HSE06 hybrid DFT predicts that the (010) surface of SrV2O5 (Pmmn) (ending in O over V, O and SrO, from the bulk band edges) has an ionization energy of 6.2 eV.
r2SCAN meta-GGA gives the (11-1) surface of Lu2O2(O2) (C2/m) (ending in O over O and Lu, from the bulk band edges) an ionization energy of 5.9 eV.